{"formula": "Σ7(123) GB in Mo", "xc": "r2SCAN (VASP, on a learned potential's structure, coarse mesh)", "γGB [J m⁻²]": 2.04}
{"formula": "a Σ5(310) grain boundary in Cu", "xc": "PET-MAD (a learned potential)", "γGB [J m⁻²]": 0.946, "grain boundary excess volume [angstrom]": 0.297}